{"formula": "Ba₂ZnAl", "sg": "R3m, rhombohedral", "xc": "PET-MAD-S 1.6 (machine-learned potential)", "elastic stiffness coefficient c44 [GPa]": 2.19, "Hill-averaged Poisson ratio": 0.234, "longitudinal sound velocity vl (polycrystalline) [km s⁻¹]": 2.232, "transverse sound velocity vt of the polycrystalline aggregate [km s⁻¹]": 1.315, "θD from elastic constants [K]": 124.6}
{"formula": "Mg₄PdZn₂", "sg": "R-3m, rhombohedral", "xc": "PET-OMat-S (machine-learned potential)", "elastic stiffness coefficient c44 [GPa]": 25.03, "Hill-averaged Poisson ratio": 0.294, "longitudinal sound velocity vl (polycrystalline) [km s⁻¹]": 4.473, "transverse sound velocity vt of the polycrystalline aggregate [km s⁻¹]": 2.415, "θD from elastic constants [K]": 300.8}
{"formula": "V7W6", "sg": "R-3m", "xc": "PET-OMat-S (machine-learned potential)", "elastic stiffness coefficient c44 [GPa]": 80.52, "Hill-averaged Poisson ratio": 0.333, "longitudinal sound velocity vl (polycrystalline) [km s⁻¹]": 5.243, "transverse sound velocity vt of the polycrystalline aggregate [km s⁻¹]": 2.625, "θD from elastic constants [K]": 357.8}
{"formula": "CoNi₃", "sg": "P4/mmm, tetragonal", "xc": "PET-OMat-S (machine-learned potential)", "elastic stiffness coefficient c44 [GPa]": 131.5, "Hill-averaged Poisson ratio": 0.290, "longitudinal sound velocity vl (polycrystalline) [km s⁻¹]": 5.997, "transverse sound velocity vt of the polycrystalline aggregate [km s⁻¹]": 3.260, "θD from elastic constants [K]": 490.2}